Nb2Co2Zn (P4/mbm, #127)
functional: DFT-r2SCAN
logarithmic derivative of the magnetic moment with respect to volume: 4.72
inverse volume compressibility: 173 GPa

C4H8Br4O2Sn (Pbcn)
functional: r2SCAN+rVV10
first-neighbor distance r(H–C): 1.09 Å
first-neighbor distance r(C–O): 1.45 Å
first-neighbor distance r(Sn–O): 2.31 Å
first-neighbor distance r(Sn–Br): 2.53 Å

Nb4Rh3Ir (Pmmm, #47)
functional: DFT-r2SCAN
C44: 113 GPa
C55: 32.3 GPa
C66: 116 GPa

Na3Y3NpSe8 (R-3m, #166)
functional: r2SCAN+rVV10 shifted to the HSE06 gap
n_⊥c (λ = 589 nm): 2.59
refractive index n in the crystallographic c direction at λ = 589 nm: 2.35